Ba4Cu5O14PdY2 in Fmmm, no. 69
functional: r²SCAN
net magnetic moment μ: 0.03 μ_B/atom

FeCuAl2 in P4/mmm
functional: r²SCAN
net magnetic moment μ: 0.00 μ_B/atom